Task: estimate the DFT-r2SCAN result for Ti4Au5C3 (P63/mmc, No. 194).
Answer: bulk modulus 174 GPa